Calculated properties

According to DFT (r2SCAN), the (111) surface of cubic Ag2O in Pn-3m has a specific surface energy of 0.53 J m⁻². At the DFT (r2SCAN) level, a (001)-oriented surface of orthorhombic MnFeB in Fmmm, no. 69 shows a specific surface energy of 2.53 J m⁻². According to DFT (r2SCAN), a (311)-oriented surface of cubic KBaScWO6 in F-43m, no. 216 (remark: may be polar) has a specific surface energy of 1.31 J m⁻². According to r2SCAN+rVV10, the (110) surface of NaMg2GaTe4 in Pmn21 has a specific surface energy of 0.37 J m⁻². At the DFT (r2SCAN) level, a (11-1)-oriented surface of monoclinic Ca8Hf3GeO16 in P21/m, no. 11 shows a specific surface energy of 1.29 J m⁻². According to DFT (r2SCAN), a (100)-oriented surface of tetragonal YSc2CdN in P4/mmm, no. 123 has a specific surface energy of 1.31 J m⁻². At the DFT (r2SCAN) level, the (010) surface of WMo2Ni3Pd3 in Pbcm (no spin) shows a specific surface energy of 2.37 J m⁻². According to DFT (r2SCAN), the (0001) surface of K2Sc6Se6S3 in P-31m has a specific surface energy of 0.33 J m⁻². At the DFT (r2SCAN) level, a (10-12)-oriented surface of trigonal InTiTaO6 in P312, no. 149 shows a specific surface energy of 1.03 J m⁻². According to DFT (r2SCAN), a (101)-oriented surface of tetragonal CoGe2 in I4/mcm, no. 140 has a specific surface energy of 0.94 J m⁻². At the DFT (r2SCAN) level, a (010)-oriented surface of orthorhombic La3Ni2Cu9 in Immm, no. 71 (NSP calculation) shows a specific surface energy of 1.22 J m⁻². At the DFT (r2SCAN) level, a (100)-oriented surface of G-phase Zr6Pd16Si7 shows a specific surface energy of 1.71 J m⁻². At the DFT (r2SCAN) level, a (110)-oriented surface of orthorhombic BeGaB3O7 in C2221, no. 20 shows a specific surface energy of 1.21 J m⁻². At the r2SCAN+rVV10 level, the (11-20) surface of MoTeSe in R3m shows a specific surface energy of 1.18 J m⁻². According to r2SCAN+U+rVV10, a (21-1)-oriented surface of monoclinic Cu3O2(O2) in P21/c, no. 14 has a specific surface energy of 0.97 J m⁻². According to DFT (r2SCAN), a (0001)-oriented surface of trigonal Sc2WOs3 in P-3m1, no. 164 has a specific surface energy of 2.52 J m⁻². According to DFT (r2SCAN), a (211)-oriented surface of tetragonal La12Cu11Sb16 in P-4, no. 81 has a specific surface energy of 0.97 J m⁻². At the DFT (r2SCAN) level, a (001)-oriented surface of monoclinic V3O7 in C2, no. 5 (remark: perhaps lowered by a distortion) shows a specific surface energy of 0.54 J m⁻². At the DFT (r2SCAN) level, the (021) surface of Al2CS in C222 shows a specific surface energy of 1.65 J m⁻². According to r2SCAN+rVV10, the (112) surface of Na2LiBa4AgTe4F4 in P-4m2 (remark: may be polar) has a specific surface energy of 0.64 J m⁻². According to DFT (r2SCAN), the (120) surface of MgGa2GeN4 in Pmn21 has a specific surface energy of 1.87 J m⁻². According to DFT (r2SCAN), a (0001)-oriented surface of rhombohedral MgNi3Cu2 in R3m, no. 160 has a specific surface energy of 1.67 J m⁻². At the DFT (r2SCAN) level, a (10-11)-oriented surface of trigonal LaAlTeO6 in P-31c, no. 163 (remark: may be polar) shows a specific surface energy of 1.36 J m⁻². At the DFT (r2SCAN) level, a (0001)-oriented surface of hexagonal Ti3PbC2 in P63/mmc, no. 194 shows a specific surface energy of 1.32 J m⁻².